At the PBE+U level, CsKMnF5 (space group C2/m) shows a magnetization M of 0.50 Bohr magnetons per atom. At the PBE+U level, tetragonal Cr9Ag2CuO16 (space group P-4m2) shows a magnetization M of 0.89 Bohr magnetons per atom.